a-In₂O₃, In atom (bonded to 5 O; 3.61 Å from the defect) at interstitial H (charge -1; as H on metal; nearest metals In at 1.9 Å, In at 2.0 Å, In at 2.8 Å, In at 3.3 Å and In at 3.6 Å) | HSE06 on r²SCAN geometries (remark: such values missed their lab check, which had only other elements; a learned potential made the glass; usually not the lowest form at this charge) | quadrupole coupling C_Q of ¹¹⁵In 268 MHz
perovskite-phase BaTiO₃ with Nd occupying 1 of the Ba sites and Al occupying 1 of the Ti sites in 8 formula units, one quasi-random cell, stress-free, space group R3m, pseudocubic axes a ≤ b ≤ c | PBEsol on r²SCAN+rVV10 geometries (remark: not checked against measurements) | mean Born effective charge of Ti along a 6.40 e | mean Born effective charge of Ti along b 6.40 e | mean Born effective charge of Ti along c 6.40 e | mean Born effective charge of Al along a 4.01 e | mean Born effective charge of Al along b 4.01 e | mean Born effective charge of Al along c 4.01 e
A-La₂O₃, N–H complex (N_O–Hᵢ), charge +1, spin 1/2, on the O site with 6 La at a mean 2.73 Å, about C1 symmetry, nucleus: La with 6 O at 2.32 to 2.76 Å and 1 N at 2.80 Å, 2.8 Å from the atom with the most spin | r²SCAN on HSE06 geometries (remark: this charge is never the stable one) | net spin on the atom (in its Voronoi cell) -0.005 electrons
Langmuir–Hinshelwood step MoCl₅* + Si* → MoCl₄* + SiCl* on the (321) surface of Mo precovered with 5.4 Si per nm², 1.11 nm² cell | r²SCAN+rVV10//rev-vdW-DF2 (remark: the same calculation in rev-vdW-DF2 missed its lab check on clean surfaces' barriers; the clean surface was searched harder than the layer; the clean surface's value is doubtful; the top lies below the separated reactants or products) | energy of the transition state less that on the clean surface, both relative to the gas 1.82 eV
O₄SiZr in I4₁/amd, No. 141, oxygen–silicon divacancy (v_O–v_Si), charge -3, spin 1/2, about Cs symmetry | r²SCAN on HSE06 geometries | net spin on all the O atoms 0.28 electrons | net spin on all the Si atoms 0.01 electrons | net spin on all the Zr atoms 0.71 electrons
zircon-type HfO₄Si, Si–vacancy complex (Si_Hf–v_O), in its lowest form at each charge | DFT-HSE06 (remark: its two charges lie on unlike sites or axes; not checked against measurements) | transition level above valence band (+2/0) 3.79 eV | pressure coefficient of the transition level's height above the valence band (+2/0) 6 meV/GPa | pressure coefficient of the transition level's depth below the conduction band (+2/0) 19 meV/GPa
non-crystalline In-Ga oxide of metal composition In:Ga = 1:1, 16 O atoms (those within 4 Å of the defect) at an O vacancy holding two H (charge 0; as two H on metals; the missing O was bonded to 2 In and 1 Ga; nearest metals Ga at 1.7 Å, In at 2.2 Å, In at 2.2 Å, In at 3.6 Å and Ga at 3.7 Å) | DFT-r2SCAN (remark: not checked against measurements; a learned potential made the glass) | mean initial-state O 1s binding-energy shift (relative to the same atoms without the defect) -0.02 eV
initially adsorbate-free p(2×2) buckled-dimer Si₀.₅Ge₀.₅(100), bearing 1.6 adsorbed O atoms per nm², 1.23 nm² cell | r²SCAN+rVV10 (remark: a rebuilt layer, which a real surface needn't reach; from a provisional projection; one random arrangement of the alloy) | mean O-Si ICOHP (added O bonded to 3 Si, with at least one of those over 0.6 Å above it) -5.74 eV | mean O-Si bond order ICOBI (added O bonded to 3 Si, with at least one of those over 0.6 Å above it) 0.55
lone Mn adatom on 3% biaxially compressed Au(111) | DFT-PBEsol (remark: the same calculation in r2SCAN+rVV10 missed its lab check on metal adatoms; the adatom is metastable, as it's lower once it enters or rearranges the surface) | adsorption energy from the free atom (negative if bound) -3.020 eV
interstitial O near the interface of amorphous HfO2 on amorphous Al2O3, 1.7 Å into the amorphous Al2O3 from interface 1, bonded to 2 Al + 1 Hf at charge +2, bonded to 3 Al at charge -2, Fermi level at the VBM of amorphous HfO2, against O2 molecules | DFT-r2SCAN (remark: one site in one model; its depth differs with its charge; not checked against measurements) | formation energy (charge -1) 2.22 eV
adlayer of chd on Al/Ru-terminated RuAl(110), 1.77 nm² cell, chd: 1,3-cyclohexadiene | optB88-vdW//rev-vdW-DF2 (remark: not checked against measurements) | mean adsorption energy per adsorbate (negative if bound) (0.6 per nm²) -2.00 eV | mean adsorption energy per adsorbate (negative if bound) (1.1 per nm²) -2.04 eV | mean adsorption energy per adsorbate (negative if bound) (1.7 per nm²) -2.04 eV | mean adsorption energy per adsorbate (negative if bound) (2.3 per nm²) -2.06 eV | mean adsorption energy per adsorbate (negative if bound) (3.4 per nm²) -1.39 eV | mean adsorption energy per adsorbate (negative if bound) (3.9 per nm²) -1.21 eV
hexafluorobutadiene adsorbed on bare wurtzite ZnO(10-10), coverage 0.75 per nm², intact | r²SCAN+rVV10 (remark: a bond of the surface opens) | shortest bond from adsorbate F to surface Zn 2.16 Å | shortest bond from adsorbate C to surface Zn 1.99 Å | shortest bond from adsorbate C to surface O 1.32 Å | largest change in C-F bond length on adsorption 0.177 Å | largest change in C-C bond length on adsorption 0.168 Å
C_Si with added H near the interface of SiO₂ on the 4H polytype of SiC, (112̄0) face, 6.8 Å into the 4H-SiC from interface 1 | TASK (remark: one site in one model; the same calculation in HSE06 missed its lab check) | transition level above valence band of 4H-SiC (+1/0) 1.25 eV | transition level above valence band of 4H-SiC (0/-1) 2.30 eV
diamond cubic Si in Fd-3m, B on Si's site next to interstitial Cr, charge +1, Cs but nearly C3v symmetry | HSE06 at r²SCAN's lattice | mean distance from B to 3 Si neighbours (for the defect's B, 64-site cell, one k-point) 2.131 Å
(101)-oriented α-cristobalite SiO₂ with surface concentrations of 2.4 × 10¹⁴ OSi(CH3)3/cm² and 2.4 × 10¹⁴ OH/cm², N atom (in a molecule with no bond to the surface; bonded to N and C) of intact adsorbed benzotriazole, coverage 0.61 per nm² | PBEsol ΔSCF on r²SCAN+rVV10 geometries (remark: its lab check passed, but had no case like this; one of several forms of this termination) | core-level N 1s binding energy (from the vacuum level of the adsorbate-free surface, calibrated to one measured line) 404.58 eV
non-crystalline In-Zn oxide of metal composition In:Zn = 1:5, Zn atom (neighbours O at 1.94, 1.96 and 1.97 Å; H at 1.63 Å; nearest metal Zn at 2.73 Å; 1.63 Å from the defect) at interstitial H (charge -1; as H on metal; nearest metals Zn at 1.6 Å, Zn at 1.6 Å, Zn at 2.6 Å, Zn at 2.7 Å and Zn at 2.9 Å) | LAK on r²SCAN geometries (remark: such values missed their lab check; a learned potential made the glass; the structure isn't a minimum in HSE06; usually not the lowest form at this charge; includes a lasting rearrangement of the glass) | quadrupole coupling C_Q of ⁶⁷Zn 20.5 MHz | field-gradient asymmetry η 0.70
HfZrO4 in Pc, N on O's site next to Sc on Hf's site, polar orthorhombic phase, Hf and Zr in alternate (001) planes, charge +1, spin 1/2, on the O site with 2 Hf and 1 Zr at a mean 2.11 Å, about C1 symmetry, nucleus: O with 2 Zr at 2.04 to 2.15 Å and 1 Hf at 2.09 Å, 2.58 Å from the atom with the most spin | DFT-HSE06 | principal ¹⁷O hyperfine value (smallest in size) -4.01 MHz | principal ¹⁷O hyperfine value (middle in size) -4.34 MHz | principal ¹⁷O hyperfine value (largest in size) -19.0 MHz | core-polarization part of the isotropic ¹⁷O hyperfine coupling 3.89 MHz
ferroelectric orthorhombic (Pca2_1) Hf₀.₅Zr₀.₅O₂(111) sandwiched between short-circuited Pt(111) electrodes, 6 cation planes thick, ordered alloy, fcc Pt strained to fit the film, abrupt single-domain model, polarization counted from cubic fluorite, with Si in place of all the outermost cations at its top interface | PBEsol on r²SCAN+rVV10 geometries (remark: not checked against measurements; an electrode reconstructed; an energy is sensitive to the k-mesh) | energy difference between the polarities (polarized up minus down) 0.65 J/m²
β-Si₃N₄(0001) functionalized with NH₂ at 6.0/nm² and NH at 6.0/nm², band of the bend of NH bonded to two Si (the higher in wavenumber of 2 such; one mode per cell) at the reacting site before the step N-MoF5* + N2H4 → N-MoF4(NHNH2)* + HF (earlier: MoF6 binds at N-H and loses F as HF; one surface proton had also moved), 1.5 nm² cell | rev-vdW-DF2 (remark: such values missed their lab check in r2SCAN+rVV10) | harmonic wavenumber 1202 cm-1
gas-phase ion-pair formation e⁻ + LaCl3(py) → LaCl2(py)⁺ (rearranged) + Cl⁻ + e⁻, py: pyridine | PBE0-D3(BJ)//ωB97X-D3(BJ) (remark: not checked against measurements) | thermochemical threshold energy at 0 K 6.83 eV
non-crystalline In-Ga oxide of metal composition In:Ga = 2:1, In atom (bonded to 5 O; 2.87 Å from the defect) at an O vacancy with one H 2.6 Å away (charge -1; as H on metal; the missing O was bonded to 2 In and 1 Ga; the metals nearest to the vacant site are In at 1.4 Å, In at 1.9 Å, Ga at 2.2 Å, In at 3.4 Å and In at 3.4 Å) | HSE06 on r²SCAN geometries (remark: such values missed their lab check, which had only other elements; a learned potential made the glass; metals trap two of the electrons, and in HSE06 such forms are almost never as stable as charge +1) | quadrupole coupling C_Q of ¹¹⁵In 304 MHz
amorphous ZrO2 on amorphous Al2O3, O atom (bonded to 3 Zr at 2.04 to 2.23 Å; 2.0 Å from the defect's centre; 1.0 Å into the amorphous ZrO2 from the interface) at an O vacancy (charge +2; 1.8 Å into the amorphous ZrO2 from the interface) in a stack | HSE06 ΔSCF (remark: atoms' shifts narrowly missed their lab check; one small model of the interface; includes a wider rearrangement of the stack) | core-level O 1s binding-energy shift (relative to the same atom without the defect) 0.74 eV
N₂TaTi in I4₁/amd, No. 141, Sn at the N position, an ordered alloy | DFT-r2SCAN | Bader charge of Sn -0.84 e | magnetic moment of Sn 0 μB | relaxation volume 23.3 Å³ | shortest Sn-Ti distance 2.39 Å | shortest Sn-Ta distance 2.50 Å | shortest Sn-N distance 2.87 Å
SiC (polytype 3C, space group F-43m, dopant Ti, Si-site dopant occupancy 3.12%, concentration 1.5×10²¹ cm⁻³), periodic array of neutral dopants, at the undoped r2SCAN lattice, no spin-orbit coupling | TASK on r²SCAN geometries (remark: not checked against measurements) | mean energy of the Ti d level in the conduction band (above the valence band edge) 3.55 eV | bottom of the Ti d level in the conduction band (above the valence band edge) 2.79 eV | top of the Ti d level in the conduction band (above the valence band edge) 4.61 eV | filling of the Ti d level in the conduction band 0.0 % | share on Ti of the Ti d level in the conduction band 60 %
aqueous conversion of [NbO(C2H3O2)(OH)2(H2O)2] (distorted octahedral, singlet, ligand bound by 1 carboxyl O) to [NbO(C2H3O2)(OH)2] (square pyramidal, singlet, ligand bound by 2 carboxyl O), balanced by liquid water; ligand, in any protonation state: acetate | LC-ωPBE-D3(BJ)/SMD//B3LYP-D4 with no outer waters (remark: not checked against measurements) | standard Gibbs energy change at 25 °C 0.8 kJ/mol
diamond-cubic Ge in Fd-3m, Bi on Ge's site next to a vacancy of Ge, at the measured lattice, charge -2, spin 1/2, about Cs symmetry | DD-PBE0 on HSE06 geometries (remark: probably depends on the cell's size; sensitive to the k-mesh) | net spin on all the Bi atoms 0.01 electrons | net spin on all the Ge atoms 0.99 electrons
SiH₄ on the (111) surface of iridium precovered with 7.8 chlorine atoms per nm², 1.03 nm² cell | r²SCAN+rVV10//rev-vdW-DF2 (remark: the same calculation in rev-vdW-DF2 missed its lab check on clean surfaces; a pose with a barely broken bond is lower; an adsorbed state may be short-lived; only a state on top of the layer, and a chemisorbed one may have been missed; it may split as it lands; the search may have missed a lower arrangement of the layer) | adsorption energy (negative if bound) -0.20 eV
conversion of adsorbed N₂H₄ to adsorbed NH₂NH plus adsorbed hydrogen on Rh(111) covered beforehand by 1.3 hfac per nm², 1.57 nm² cell, hfac: hexafluoroacetylacetonate | optB88-vdW//rev-vdW-DF2 (remark: the same calculation in rev-vdW-DF2 missed its lab check on clean surfaces' barriers) | activation barrier from the adsorbed reactant 1.11 eV | reverse activation barrier from the separately adsorbed products 1.16 eV
m-O₂Zr, Hg at the Zr position, charge -1, spin 1/2, about C1 symmetry, nucleus: O with 3 Zr at 2.15 to 2.24 Å and 1 Hg at 2.32 Å, 2.66 Å from the atom with the most spin | DFT-HSE06 (remark: this charge is never the stable one) | principal ¹⁷O hyperfine value (smallest in size) -5.34 MHz | principal ¹⁷O hyperfine value (middle in size) -5.69 MHz | principal ¹⁷O hyperfine value (largest in size) -56.6 MHz | core-polarization part of the isotropic ¹⁷O hyperfine coupling 14.5 MHz
interstitial hydrogen close to the interface between Si₃N₄ and GaN(11̄00), 1.3 Å into the amorphous Si3N4 from interface 2, bonded to 1 N at charge +1, bonded to 1 Si at charge -1 | HISS (remark: one site in one model; a metastable level in HSE06; the H stays a proton, with its electrons on the stack's own atoms; the same calculation in HSE06 missed its lab check) | transition level above valence band of GaN (0/-1) 2.80 eV
bixbyite O₃Sc₂, K at the Sc position, on the 8a site with 6 O neighbours at a mean 2.12 Å | DD-RSH-CAM | distance from the K atom to its nearest neighbour, O (charge -1) 2.45 Å | displacement of the K atom from the lattice site (charge -1) 0.03 Å | distance from the K atom to its nearest neighbour, O (charge -2) 2.46 Å | displacement of the K atom from the lattice site (charge -2) 0.00 Å
cubic In₂O₃ (space group Ia-3) in which I replaces 1.04% of the O atoms (4.8×10²⁰ cm⁻³), periodic array of neutral dopants, at the undoped r2SCAN lattice, no spin-orbit coupling | TASK on r²SCAN geometries (remark: not checked against measurements) | Fermi level above the conduction band edge (undoped host with as many electrons in rigid bands) 0.758 eV | density of states at the Fermi level (undoped host with as many electrons in rigid bands) 1.1e+21 per eV per cm³